Computed values

HISS gives an Ag interstitial defect in β-silicon nitride (total magnetic moment 1 μB for q = -2 and 0 μB for q = -3) (remark: one charge is never the lowest (negative U); such values missed their lab check) a relaxation energy (charge -2, from the geometry of charge -3) of 0.82 eV, a Huang Rhys factor (charge -2, from the geometry of charge -3) of 12, an effective phonon energy (charge -2, along the -2/-3 configuration coordinate) of 56 meV, a relaxation energy (charge -3, from the geometry of charge -2) of 0.82 eV, a Huang Rhys factor (charge -3, from the geometry of charge -2) of 12 and an effective phonon energy (charge -3, along the -2/-3 configuration coordinate) of 59 meV. harmonic transition-state theory on RPBE//rev-vdW-DF2 predicts that the dissociation of adsorbed CO$_{2}$ into adsorbed CO and O on C-precovered Mo(110) (5.3 C atoms per nm²) (lateral cell area: 1.12 nm²) (remark: the layer has a lower arrangement that the search missed; the surface itself rearranges; any barrier to entering the layer is left out) has a log10 of the reaction probability per collision from the gas (300 °C, if the layer doesn't block it) of 0.0. scalar-relativistic PBE0 predicts that the Ti + Zn system (two neutral atoms in free space) (collision: head-on, energy: CM frame, electronic state: lowest found) (remark: not checked against measurements) has a distance of closest approach (at 1 eV) of 2.064 Å, a distance of closest approach (at 3 eV) of 1.841 Å, a distance of closest approach (at 10 eV) of 1.534 Å, a distance of closest approach (at 30 eV) of 1.248 Å, a distance of closest approach (at 100 eV) of 0.965 Å and a distance of closest approach (at 300 eV) of 0.727 Å. DFT (LDA) gives zinc blende Al0.75Sc0.25N with Mg on 12.5% of the cation sites and compensating vacancies on 4.17% of the N sites (stress-free, one quasi-random Al30Sc12Mg6N46 cell) (remark: not checked against measurements) a lattice constant a of 4.511 Å. r2SCAN+rVV10 predicts that atomic molybdenum adsorbed on suspended monolayer 2H-MoS$_{2}$ subjected to 2% equibiaxial tension (remark: the same atoms are lower as another defect; not checked against measurements) has a binding energy of the free neutral atom to the sheet (positive if bound) of 1.43 eV. ωB97X-D3(BJ) predicts that gaseous Si(iPr)3⁻ (singlet, anion of: triisopropylsilicon) has a zero-point energy of 7.641 eV. vdW-DF2 gives SiH(NMe2)3 adsorbed on bare cubic TaN(100), distorted (not dissociated, surface concentration 0.65E14 cm-2) (remark: the thin slab distorts; the surface is metastable, as it has a lower form) a shortest bond from adsorbate N to surface Ta of 2.33 Å. rev-vdW-DF2 predicts that the Rh(CH$_{2}$CHCH$_{2}$)(CO)* → Rh(CO)* + CH$_{2}$CHCH$_{2}$* reaction on silicon-terminated MnP-type RhSi(011) (axes b < a < c) (remark: this method puts whole depositions too far uphill) has a reaction energy (each species adsorbed separately) of 0.32 eV. PBEsol ΔSCF on r2SCAN+rVV10 geometries gives a C atom (in C2H5; bonded to 2 H and C, and to 3 W of the surface; one of 2 alike) of reacted AlEt3 (split into C2H5Al (on W) and 2 × C2H5 (on W)) on bare W(110) slab (surface coverage 0.88 nm⁻²) (remark: not checked against measurements; other products may be lower) a core-level C 1s binding-energy shift (relative to C bonded to 2 H, C and Al in gaseous AlEt3, after adding the adsorbate-free surface's work function) of 0.52 eV. rev-vdW-DF2 predicts that SiCl(CH$_{3}$)$_{2}$/Ir(111) has a shortest bond from adsorbate Si to surface Ir of 2.33 Å, a shortest bond from adsorbate Cl to surface Ir of 2.48 Å, a C-Si bond length within the adsorbate of 1.88 Å and a Si-Cl bond length within the adsorbate of 2.25 Å. PBEsol (partly with r2SCAN force constants) + T-matrix and Boltzmann transport predicts that a H interstitial defect in silicon (-1 charge state, 1 × 10²⁰ defects per cm³, at 300 K within the relaxation time approximation, excluding scattering by free carriers) (remark: the same calculation in r2SCAN missed its lab check on dopants that give free carriers; from a small supercell, whose images affect the defect strongly) has a phonon frequency (below which 50% of the heat is carried) of 1.8 THz and a phonon mean free path (below which 50% of the heat is carried) of 1200 nm. r2SCAN + spin-orbit coupling predicts that Au3Zn (space group Cmce) (r2SCAN structure, axes c < b < a) has a mean Fermi velocity of 8.86 ×10⁵ m/s. LAK on r2SCAN geometries predicts that an O atom (bonded to 2 Ga and 1 Zn; 2.57 Å from the defect) at interstitial H (charge +1; as a hydroxyl; nearest metals Zn at 2.4 Å, In at 2.6 Å, In at 2.6 Å, Ga at 2.9 Å and Ga at 3.0 Å) in amorphous In-Ga-Zn oxide (In:Ga:Zn = 1:2:1) (remark: such values missed their lab check; a learned potential made the glass) has a quadrupole coupling C_Q of ¹⁷O of 4.69 MHz. LAK on r2SCAN geometries predicts that an O atom (bonded to 2 In and 1 Ga; 2.92 Å from the defect) at an O vacancy holding one H (charge -1; as H on metal; the missing O was bonded to 3 In and 1 Ga; nearest metals Ga at 1.3 Å, In at 1.7 Å, In at 2.6 Å, In at 2.6 Å and In at 3.7 Å) in amorphous In-Ga-O with In:Ga = 3:1 (remark: such values missed their lab check; a learned potential made the glass; metals trap two of the electrons, and in HSE06 such forms are almost never as stable as charge +1) has a quadrupole coupling C_Q of ¹⁷O of 4.05 MHz. DFT-HSE06 gives a substitutional Nb impurity at the Hf site in baddeleyite-type hafnia (charge -1, spin 1, about C1 symmetry, nucleus: O with 3 Hf at 2.13 to 2.21 Å and 1 Nb at 2.22 Å, 2.22 Å from the atom with the most spin) an isotropic ¹⁷O hyperfine coupling a of 1.50 MHz, an axial ¹⁷O hyperfine coupling b (A∥ = a + 2b) of -1.64 MHz, a quadrupole coupling eQVzz/h of ¹⁷O of -0.78 MHz, a field-gradient asymmetry η of 0.13, a net spin on the atom (in its Voronoi cell) of 0.062 electrons and a net p spin on the atom (in its PAW sphere) of 0.011 electrons. HSE06-D3(BJ)//r2SCAN+rVV10 predicts that the reaction Ga(CH3)3(g) + H* → Ga(CH3)2* + CH4(g) (exchange with a surface group; the molecule's C atom bonds to the surface group's H atom, and the rest of the molecule stays on the surface) at a surface P atom on H-covered In0.5Ga0.5P(001)-2×2 (one H on each dimer, 1.28 nm² cell) (remark: not checked against measurements; one random arrangement of the alloy) has an activation barrier (from the adsorbed state) of 1.02 eV, a transition-state energy (relative to the separated reactants) of -0.13 eV, a reverse barrier (from the adsorbed products) of 1.31 eV and an overall barrier (largest rise from any state to a later one, desorption included) of 1.02 eV.